First-principles data

[r²SCAN] CaLi2K4SiAs4 (I-42m): magnetic moment per atom = 0.00 Bohr magnetons per atom
[PBE0] pyrochlore calcium pyrotantalate: magnetic moment per atom = 0.00 Bohr magnetons per atom
[PBEsol] Sr3La4Ge13 (Cmcm): magnetic moment per atom = 0.00 Bohr magnetons per atom
[r2SCAN+rVV10] yttrium platinum telluride Y4PtTe5 (C2/m): magnetic moment per atom = 0.00 Bohr magnetons per atom
[r²SCAN] lanthanum palladium hydride La3Pd4H12 (Im-3m): magnetic moment per atom = 0.00 Bohr magnetons per atom
[r2SCAN+rVV10] Ru4ThCs3Si2P2 (P4/nmm): magnetic moment per atom = 0.00 Bohr magnetons per atom
[r²SCAN] cesium barium niobium oxide Cs2Ba5Nb6O21 (R-3m): magnetic moment per atom = 0.00 Bohr magnetons per atom
[r2SCAN+U] V8Ni8Sr2Ba2O31F (P1) (remark: the magnetic order is undecided): magnetic moment per atom = 0.06 Bohr magnetons per atom